Simulation summary

Hf5Si3 (P63/mcm), Zr incorporated on the Hf sublattice (15-fold site), dopant: Zr, 5% by r²SCAN → density of states within about 0.4 eV of the Fermi energy 0.450 states/eV per atom
Zr5TiN6 (P-3m1), neutral N vacancy (site 2 of 3), 36-atom simulation cell by r²SCAN → density of states within about 0.4 eV of the Fermi energy 0.357 states/eV per atom
Sc3NiC4 (Immm) by r²SCAN → density of states within about 0.4 eV of the Fermi energy 0.279 states/eV per atom
Y6BiP2Te3 (P-1), Zr incorporated on the Y sublattice (next to 1 Bi, 2 P and 3 Te), substituted fraction x = 1/18 by r²SCAN → density of states within about 0.4 eV of the Fermi energy 0.324 states/eV per atom